We ran RPBE//rev-vdW-DF2 on H(ads) on Ti5Si3(0001), Si/Ti-terminated (remark: the same calculation in rev-vdW-DF2 missed its lab check; its magnetic state may differ from rev-vdW-DF2's; the program warned about an electronic state) and found that its formation energy (against H2(g)) is -1.17 eV.
We ran HSE06 on r2SCAN geometries on an O atom (bonded to 2 Ga and 1 Zn; 2.86 Å from the defect) at interstitial H (charge -1; as a hydroxyl; nearest metals Ga at 2.3 Å, Ga at 2.4 Å, Ga at 2.4 Å, Ga at 2.9 Å and Ga at 3.0 Å) in Ga-Zn-O in the amorphous phase (Ga:Zn at. ratio 5:1) (remark: such values missed their lab check; a learned potential made the glass; metals trap two of the electrons, and in HSE06 such forms are almost never as stable as charge +1) and found that its quadrupole coupling C_Q of ¹⁷O is 4.94 MHz.
When an F atom (bonded to B; one of 2 alike) of intact adsorbed BF3 on Ru(0001), with a quarter layer of O in hcp hollows (2×2) (coverage 0.99 per nm²) is calculated with RPBE ΔSCF on r2SCAN+rVV10 geometries (remark: not checked against measurements), the core-level F 1s binding-energy shift (relative to F bonded to B in gaseous BF3, after adding the adsorbate-free surface's work function) is -4.34 eV.
We ran r2SCAN+rVV10 on bis(ethylcyclopentadienyl)ruthenium adsorbed on a full inhibitor layer of CF3COOH (bound by CF3COOH + NH2* → C2O2F3* + NH3; 3.4 per nm²) on amorphous Si3N4 with 4.3 NH2 and 4.3 NH per nm² (1.16 nm² cell) (remark: not checked against measurements; one patch of a glass that a learned potential made; the slab has a lower form) and found that its molecular adsorption energy (negative if bound) is -0.79 eV.
When Br-doped stepped Ir(211) (one dopant atom on the Ir site 2.2 Å below the surface) is calculated with r2SCAN+rVV10 on rescaled rev-vdW-DF2 geometries (remark: the same calculation in rev-vdW-DF2 missed its lab check on pure metals), the substitution energy (Br taken from gaseous HBr minus ½ H2, Ir returned to solid Ir) is 4.57 eV and the segregation energy (from the like site 4.6 Å deep, negative if this site is favored) is -0.70 eV.
When Ni(CH3N(CH3)CH2C(CH3)O)(dmap) adsorbed on Al/Ni-terminated NiAl(110) (dmap: 1-dimethylamino-2-propoxide) is calculated with rev-vdW-DF2, the net Bader charge on the adsorbate is -1.39 e, the work function change on adsorption (one adsorbate per 1.64 nm²) is -1.52 eV and the highest harmonic wavenumber of the adsorbate is 3047 cm-1.
We ran PBE0-D3(BJ)/SMD//B3LYP-D4 on Si–N scission by HF(aq) at SiF2-NH in cyclo-SiF2NH(SiH2NH)2 (Si3N4 cluster model) (with 3 extra explicit water molecules and 1 M etchant, via an associative route) (remark: this method missed its lab check) and found that its Gibbs energy of the third intermediate relative to the separated reactants (adduct, 25 °C) is 2.1 kJ/mol, its Gibbs energy of the fourth transition state relative to the separated reactants (Si-N breaks, 25 °C) is 13.6 kJ/mol and its Gibbs energy of the product complex relative to the separated reactants (25 °C) is -55.1 kJ/mol.
We ran r2SCAN meta-GGA on a twofold-coordinated N with a dangling bond (bonded to two Si) near the Si3N4/Si(001) interface (1.6 Å into the amorphous Si3N4 from interface 1, total charge 0, reaction: N-H → bare N + H on a nearby anion) (remark: one path at one site in one model; only H's modes are counted; not checked against measurements) and found that its zero-point correction to the forward barrier (with hydrogen) is -0.143 eV, its zero-point correction to the forward barrier (with deuterium) is -0.101 eV, its zero-point correction to the reverse barrier (with hydrogen) is -0.150 eV, its zero-point correction to the reverse barrier (with deuterium) is -0.106 eV, its zero-point correction to the reaction energy (with hydrogen) is 0.006 eV and its zero-point correction to the reaction energy (with deuterium) is 0.004 eV.
When the gas-phase reaction Ta(NtBu)(NMe2)3 + HF → Ta(NtBu)F(NMe2)2 + HNMe2 is calculated with PBE0-D3(BJ) (remark: not checked against measurements), the reaction enthalpy at 298 K is -85.9 kJ/mol and the reaction entropy at 298 K and 1 bar is 39 J/(mol K).
We ran r2SCAN meta-GGA on an O atom (bonded to 2 In and 1 Zn; 3.08 Å from the defect) at an O vacancy holding one H (charge +1; as H on metal; the missing O was bonded to 3 In and 1 Ga; nearest metals Ga at 1.9 Å, In at 2.2 Å, In at 2.4 Å, In at 2.6 Å and Zn at 3.3 Å) in reduced-density amorphous InGaZnO4 (ρ = 5.53 g cm⁻³) (remark: such values missed their lab check; a learned potential made the glass; includes a lasting rearrangement of the glass) and found that its quadrupole coupling C_Q of ¹⁷O is 4.30 MHz and its field-gradient asymmetry η is 0.39.
When the gas-phase dissociation BF3(OMe2) → BF2(OMe2) + F is calculated with PBE0-D3(BJ)//ωB97X-D3(BJ) (remark: not checked against measurements), the bond dissociation energy at 0 K is 7.19 eV.
We ran PBEsol on rescaled r2SCAN geometries on an extra N atom in amorphous TiSi (in one cell, at the highest saddle of the easiest endless path, with nearby atoms Si 1.81, Si 1.89, Ti 2.03, Ti 2.07, Ti 2.24 Å away, without zero-point energy) (remark: not checked against measurements; for H in metallic glasses such barriers are mostly above the measured ones; a learned potential made the glass) and found that its activation energy of permeation (per atom, from N2 gas) is -0.02 eV and its activation energy of diffusion is 2.62 eV.
We ran r2SCAN+rVV10 on the etch reaction CuCl2(s) + HBr(g) → CuClBr(g) + HCl(g) of CuCl2 (bulk) (C2/m) and found that its overall reaction energy per atom removed is 1.80 eV.
When an extra Ir atom in amorphous Al2O3 (charge +1, Fermi level at mid-gap, mean over cells' lowest sites) is calculated with DD-PBE0 on r2SCAN geometries (remark: not checked against measurements; a learned potential made the glass; the glass settled further in some cells), the solution energy (against a free Ir atom) is -2.96 eV.
When gaseous Ir(iPr-amd)(CO) (name: carbonyl(N,N'-diisopropylacetamidinato)iridium) is calculated with ωB97M-V//ωB97X-D3(BJ) (remark: not checked against measurements), the vertical ionization energy is 6.83 eV, the adiabatic ionization energy is 6.56 eV, the vertical electron affinity is 0.68 eV, the adiabatic electron affinity is 1.18 eV and the anion vertical detachment energy is 1.66 eV.
When antipolar orthorhombic Hf0.5Zr0.5O2 (Pbca) with 12.5% of the cations replaced by Al and 6.25% of the anions by F (zero pressure, one Hf14Zr14Al4O60F4 SQS) is calculated with DFT-LDA (remark: not checked against measurements; a more distorted form of the stress-free polar phase is lower), the energy relative to the polar Pca21 phase is 7.4 meV per formula unit.